Within harmonic transition-state theory on r²SCAN+rVV10//rev-vdW-DF2, the reaction MoCp(CO)2(NO)* → Mo(CO)2(NO)* + (Cp)* on Mo(110) precovered with 11.4 O per nm² (surface cell area 1.75 nm²) (remark: the same calculation in rev-vdW-DF2 missed its lab check on clean surfaces' barriers; the layer rearranges into a higher form than its reference, and a lower one may exist; the layer has a lower arrangement that the search missed; may be too fast, as any rise to the separated fragments isn't counted) is found to have a base-10 logarithm of the forward reaction rate constant in s⁻¹ at 200 °C of -24.5, a base-10 logarithm of the forward reaction rate constant in s⁻¹ at 300 °C of -17.9 and a base-10 logarithm of the forward reaction rate constant in s⁻¹ at 400 °C of -13.2.
Within harmonic transition-state theory on rev-vdW-DF2, the reaction SiH2* → SiH* + H* on Ir(100) (remark: this method missed its lab check on barriers; no saddle was found on the path) is found to have a base-10 logarithm of the forward reaction rate constant in s⁻¹ at 200 °C of 13.0, a base-10 logarithm of the forward reaction rate constant in s⁻¹ at 300 °C of 13.1, a base-10 logarithm of the forward reaction rate constant in s⁻¹ at 400 °C of 13.1 and a log10 of the reverse reaction rate per site in s⁻¹ at unit coverages and 300 °C of -1.7.
Within harmonic transition-state theory on optB88-vdW//rev-vdW-DF2, the loss of one H atom from adsorbed N2H4 to the Rh(111) surface, leaving NH2NH* and H*, at a CO precoverage of 9.9 per nm² (surface cell area 1.01 nm²) (remark: the same calculation in rev-vdW-DF2 missed its lab check on clean surfaces' barriers) is found to have a base-10 logarithm of the forward reaction rate constant in s⁻¹ at 200 °C of -0.1, a base-10 logarithm of the forward reaction rate constant in s⁻¹ at 300 °C of 2.3, a base-10 logarithm of the forward reaction rate constant in s⁻¹ at 400 °C of 4.0 and a log10 of the reverse reaction rate per site in s⁻¹ at unit coverages and 300 °C of 3.5.
Ru(acac)3(a) + H(a) = Ru(acac)2(a) + Hacac(a) on Ru(10-11) (Hacac: acetylacetone (enol), acac: acetylacetonate) was studied in harmonic transition-state theory on RPBE//rev-vdW-DF2 (remark: close to its periodic image, so may depend on the cell's size; the saddle is only one stage's, and another may be higher; the barrier may be far too high, as the path may not begin at the reactant's lowest pose; DFT didn't follow the whole path), where its log10 of the site-normalized forward rate constant in s⁻¹ at unit coverages, 200 °C equals -2.0 and its log10 of the site-normalized forward rate constant in s⁻¹ at unit coverages, 300 °C equals 0.7.